Formula  Case  Functional  Remark  Result
H at an interstitial site in amorphous In-Ga-Zn oxide (In:Ga:Zn = 1:4:1 at. ratio)  mean over sites  DFT (r2SCAN)  a learned potential made the glass; probably too shallow; leaves out levels buried in the valence band, so may be too shallow  occupied Kohn-Sham level of H relative to the CBM, charge state -1 -1.49 eV
cyclo[CH<sub>2</sub>CHCHCHCHCH]* → C<sub>6</sub>H<sub>6</sub>* + H* on Ni(111)  -  RPBE//rev-vdW-DF2  -  energy barrier for the surface reaction from the adsorbed initial state 0.48 eV
TiO<sub>2</sub> in the rutile structure  (101) film at -1% biaxial strain, space group P21/c  r2SCAN+rVV10  not checked against measurements  VBM O fraction 0.98; titanium character of the conduction-band-edge states 0.97
capture of a free electron by vapor-phase SnCl<sub>3</sub>(O<sub>2</sub>CH) with dissociation to SnCl<sub>3</sub>⁻ + O<sub>2</sub>CH  -  r2SCAN-D4//ωB97X-D3(BJ)  not checked against measurements  0 K thermochemical limit for the reaction -0.70 eV
am-Al<sub>2</sub>O<sub>3</sub> with 7.2 F per nm² of surface  reaction AlI2* + F* → Al vacancy + AlFI2(g) at a top Al atom (originally bonded to 2 O and 2 F), 1.11 nm² cell  rev-vdW-DF2//r2SCAN+rVV10  not checked against measurements; a state may be metastable; one patch of a glass that a learned potential made; the surface is metastable, as it has a lower form  energy cost of releasing the etch product from the surface into the gas phase 2.60 eV
bilayer of WSSe (Se-W-S from the bottom) on WSe2 sliding from AbA BcB to AbA CaC stacking  sites lettered from the bottom, anions in capitals, strained to a common lattice  DFT-LDA  not checked against measurements  ideal interlayer shear strength for sliding from AbA CaC stacking 536 MPa
Fe grown pseudomorphically on Rh(110)  -  rev-vdW-DF2  the same calculation in r2SCAN+rVV10 missed its lab check on wetting  ΔE<sub>f</sub> (ML 1) per atom vs. unstrained bulk metal, negative for wetting -0.20 eV; energy change per atom on transferring metal from its unstrained bulk to monolayer 2 0.34 eV; energy change per atom on transferring metal from its unstrained bulk to monolayer 3 0.00 eV; excess surface energy of the monolayer-covered substrate over the bare substrate, bulk-metal reference -0.32 J/m²; per-atom atomization energy of the first adsorbed monolayer, to free atoms and the bare substrate 5.24 eV; energy of the substrate-capped first monolayer relative to the uncapped overlayer, per film atom 0.11 eV
clean (010) face of orthorhombic NiSi (Pnma, shortest axis b)  surface Si atom (bonded to 4 Ni and Si, and to O of the adsorbate; 0.1 Å above the adsorbate-free surface's top heavy atom) beside intact adsorbed SiMe3(OMe), coverage 0.89 per nm²  RPBE ΔSCF on r2SCAN+rVV10 geometries  its lab check passed, but had no case like this; the thin slab distorts; the surface is metastable, as it has a lower form  E<sub>B</sub>(Si 2p3/2) (E<sub>F</sub> = 0, calibrated to one experimental line) 100.15 eV; binding energy offset of the silicon 2p3/2 photoemission peak from the substrate's own peak 0.48 eV
F-terminated β-Ga<sub>2</sub>O<sub>3</sub>(010) (11.6 F/nm²)  reaction Ga(C2H5)2* + F* → Ga vacancy + GaF(C2H5)2(g) at a top Ga atom (originally bonded to 3 F and 2 O), 1.37 nm² cell  rev-vdW-DF2//r2SCAN+rVV10  not checked against measurements; a state may be metastable; the surface is metastable, as it has a lower form  energy cost of releasing the etch product from the surface into the gas phase 2.96 eV
O-vacancy defect near the interface of an amorphous Al<sub>2</sub>O<sub>3</sub> film on amorphous InGaZn<sub>4</sub>O<sub>7</sub>  6.7 Å into the amorphous InGaZn4O7 from interface 2, total charge +2, reaction: H in the O vacancy + H on a nearby anion → the vacancy + H2  r2SCAN + transition-state theory with a kT/h prefactor  one path at one site in one model; may include a change elsewhere in the stack; not checked against measurements  log₁₀ of the forward reaction rate (s⁻¹) including zero-point energy at 125 °C -5.1; log₁₀ of the forward reaction rate (s⁻¹) including zero-point energy at 400 °C 2.5; log10 of the backward rate constant in s⁻¹, including ZPE correction, at 125 °C 3.9; log10 of the backward rate constant in s⁻¹, including ZPE correction, at 400 °C 7.8
Cl at the Mo(110)/Ti(0001) coincidence interface  one solute atom per 1.05 nm², matched at 15:14 surface cells, rotated by 0.4°, Ti strained by 1.4% and -0.6%  DFT (PBEsol)  the same calculation in r2SCAN missed its lab check; an idealized interface, with no sites tried inside the Ti; the partner has distorted; a lower, rearranged form isn't counted  Rice-Wang ΔW<sub>sep</sub> per solute, solute retained on the cleaved Mo surface (< 0 embrittling) -4.09 eV
(001)-oriented SrRuO<sub>3</sub>/P4mm-BaTiO<sub>3</sub>/SrRuO<sub>3</sub> heterostructure with RuO<sub>2</sub>-terminated electrodes under short-circuit boundary conditions  25 cation planes thick, ending in BaO, cubic perovskite SrRuO3 strained to fit the film, abrupt single-domain model, planes counted from the interface that the polarization points away from  r2SCAN+rVV10  not checked against measurements  out-of-plane component of the cation–anion relative polar displacement for cation layer 25 0.12 angstrom